Simulation summary

Task: estimate the DFT (PBE) result for a neutral phosphorus interstitial (P<sub>i</sub>) in indium gallium aluminum phosphide InGa<sub>3</sub>Al<sub>2</sub>P<sub>6</sub> (space group P1) (24-atom simulation cell).
Answer: largest shift of a host atom 1.048 Å

Q: What does DFT (PBEsol) give for AlGaSbP (space group Cm)?
A: The mean electron effective mass is 0.10 m_e.

Q: What does PBE+D3(BJ) give for a neutral vacant sulfur site (VS) (next to 3 Ta) in MoTaS<sub>2</sub>Se<sub>2</sub> (space group P3m1) (24-atom supercell, referenced to the pure elements)?
A: The formation energy is 3.38 eV.

Task: estimate the DFT-LDA result for a (010) slab of sodium scandium silver oxide (NaSc2AgO4) (space group C2/m) (thickness t = 4.8 Å).
Answer: ionization energy 4.17 eV

Q: What does DFT (PBE) give for neutral antisite silicon on the titanium sublattice (SiTi) (site 3 of 3) in Ti<sub>3</sub>TaSi<sub>3</sub>Ge (space group Pmm2) (32-atom supercell, referenced to the pure elements)?
A: The formation energy is 1.41 eV.

Q: What does HSE06@PBE give for the (110) surface of Rb4HCl3 (space group P4/mmm) (12.9 Å film)?
A: The calculated smallest direct gap is 4.015 eV.

Task: estimate the DFT (PBEsol) result for selenium incorporated on the phosphorus sublattice (SeP) (next to 3 Al and 1 Ga) in ordered Ga<sub>0.5</sub>Al<sub>0.5</sub>P (space group P3m1) (1 of 18 replaced).
Answer: substitution energy 0.53 eV

Task: estimate the DFT (PBE) result for the (11-20) surface of Cu-Cd-Sn compound Cu<sub>2</sub>CdSn (space group P-6m2) (film thickness 6.3 Å).
Answer: work function 4.31 eV